DFT results

According to HSE06 on r2SCAN geometries, an O atom (bonded to 1 In, 1 Ga and 2 Zn; 3.35 Å from the defect) at an O vacancy holding one H (charge -1; as H on metal; the missing O was bonded to 1 In, 1 Ga and 1 Zn; nearest metals Ga at 1.8 Å, Zn at 2.1 Å, In at 2.6 Å, Zn at 2.7 Å and Zn at 3.3 Å) in InGaZnO<sub>4</sub> in the amorphous state (remark: such values missed their lab check; a learned potential made the glass; it may ionize in a larger cell; metals trap two of the electrons, and in HSE06 such forms are almost never as stable as charge +1; includes a lasting rearrangement of the glass) has a C_Q(¹⁷O) of 2.37 MHz.